Computed values

Compound	Space group	Case	observed	Theory	Theoretical minimum direct energy gap [eV]
tetragonal Pb4ZnS5	I-4m2	-	-	PBE0	1.983
tetragonal Mg2CdZnSe4	I-42m	-	-	r2SCAN meta-GGA	2.240
trigonal AsSI	P3m1	-	-	PBEsol+D3(BJ)	1.422
tetragonal ordered Mg0.5Hg0.5Se	P-4m2	+2.4% biaxial strain in the (001) plane	-	HLE16	1.482
MgCu2GeTe4	I-42m	at 8 GPa	-	DFT (PBEsol)	0.361
chalcopyrite ZnSiAs2	-	-	smallest direct gap 2.13 eV (300 K, A transition, electroreflectance)	HSE06 hybrid DFT	1.804
trigonal Ti2CN4	P-3m1	on the lattice of Hf2CN4	-	HSE06 hybrid DFT	2.478
PbHfSe3	P-1	-	-	HSE06 hybrid DFT	1.177